At the PBE0 level, GaScAl2O6 in R3 (remark: doubtful: it includes the strain energy of another functional's geometry) shows a mixing energy relative to GaAl3O6 and GaSc3O6 in the R3 structure of 37.59 meV per atom.
At the PBE level, GaSc2AlO6 in R3 shows a mixing energy relative to GaAl3O6 and GaSc3O6 in the R3 structure of 19.61 meV per atom.